Within DFT (r2SCAN), the (101) surface of tetragonal NaCd<sub>2</sub>InTe<sub>4</sub> (I-42m, tetragonal) is found to have a surface energy of 0.29 J/m².

The (31-2) surface of monoclinic Sc<sub>4</sub>Zn (C2/m, monoclinic) was studied in DFT (PBEsol), where its surface energy equals 1.29 J/m².

The (110) surface of tetragonal YPt<sub>3</sub>Si (P4mm, tetragonal) was studied in DFT (r2SCAN), where its surface energy equals 1.55 J/m².

Within r²SCAN+rVV10, the (041) surface of NbTe5 (Cmcm) is found to have a surface energy of 0.20 J/m².

The (110) surface of tetragonal AgCuHgSiS<sub>4</sub> (I-4, tetragonal) was studied in r²SCAN+rVV10, where its surface energy equals 0.63 J/m².

Within DFT (r2SCAN), the (101) surface of tetragonal germanium ditelluride (I-42d, tetragonal) (remark: may be polar) is found to have a surface energy of 0.40 J/m².

Within r²SCAN+rVV10, the (0001) surface of CsBeBr3 (R3m) is found to have a surface energy of 0.13 J/m².

Within DFT (r2SCAN), the (100) surface of BaZr2O5 (Cmcm) is found to have a surface energy of 0.98 J/m².

The (100) surface of tetragonal LaPd<sub>2</sub>O<sub>4</sub> (I4<sub>1</sub>/a, tetragonal) was studied in DFT (r2SCAN), where its surface energy equals 1.45 J/m².

The (031) surface of orthorhombic Sc<sub>3</sub>Cu (Pnma, orthorhombic) was studied in DFT (r2SCAN), where its surface energy equals 1.51 J/m².

Within DFT (PBEsol), the (103) surface of chalcopyrite ZnGeSb<sub>2</sub> (I-42d, tetragonal) is found to have a surface energy of 0.64 J/m².

Within DFT (r2SCAN), the (121) surface of orthorhombic calcium orthogermanate (Pnma, orthorhombic) is found to have a surface energy of 1.10 J/m².